Calculated properties

Task: estimate the HSE06 result for As on Ga's site in GaAl3P4 [P-43m] (an ordered alloy).
Answer: shortest As–P separation, defect charge +2 2.35 Å, As off-site displacement, q = +2 0.01 Å, shortest As–P separation, defect charge 0 2.49 Å and As off-site displacement, q = 0 0.00 Å